Simulation summary

wurtzite GaN in P6_3mc, no. 186, pair made of a manganese-on-gallium substitution and the nitrogen vacancy (Mn_Ga–V_N), charge 0, spin 5/2, about Cs symmetry, nucleus: Ga with 4 N at 1.92 to 1.96 Å, 3.18 Å from the atom with the most spin, mean of 2 alike by HSE06 -> e²qQ/h for ⁶⁹Ga -7.11 MHz, EFG asymmetry parameter η 0.54, Voronoi atomic spin population ρ 0.007 electrons, PAW-sphere s spin population of the atom 0.002 electrons, site-projected net spin of p character (PAW sphere) 0.002 electrons, d contribution to the site's PAW-sphere spin magnetisation 0.002 electrons